{"formula": "Al1 As2 In1", "sg": "R3m, no. 160", "xc": "HSE06 with spin–orbit coupling", "undoped carriers of each sign (900 K) [per cm³]": 4.8e+15}
{"formula": "Al2 As2 Ga2 O9", "sg": "Pbam, no. 55", "xc": "r²SCAN", "energy above hull [meV/atom]": 0.0, "cohesive energy [eV/atom]": 5.17, "density [g/cm³]": 4.64}
{"formula": "chalcopyrite CuBSe2", "sg": "I-42d, no. 122", "case": "p-type transport", "xc": "HSE06 with spin–orbit coupling", "Seebeck coefficient at 600 K (doping 1e+18 per cm³) [μV/K]": 543, "Seebeck coefficient at 600 K (doping 1e+19 per cm³) [μV/K]": 350, "Seebeck coefficient at 600 K (doping 1e+20 per cm³) [μV/K]": 189, "Seebeck coefficient at 600 K (doping 1e+21 per cm³) [μV/K]": 100}
{"formula": "Ba2 Fe2 O13 Ti4", "sg": "C2/m, no. 12", "xc": "r2SCAN+U", "energy of formation [eV/atom]": -3.0}